First-principles data

When RuCp2 adsorbed on Ru(0001) precovered with 5.0 O per nm² (surface cell area 1.59 nm²) is calculated with rev-vdW-DF2, the net adsorbate charge (Bader partitioning of the electron density) is 0.24 e, the adsorption-induced work function change is -1.22 eV and the highest harmonic wavenumber of the adsorbate is 3159 1/cm.